{"formula": "SnSeS", "case": "sheet", "xc": "HSE06 hybrid DFT", "remark": "doubtful: it includes the strain energy of another functional's geometry", "energy of mixing from SnS2 and SnSe2 as such sheets [meV/atom]": 6.358}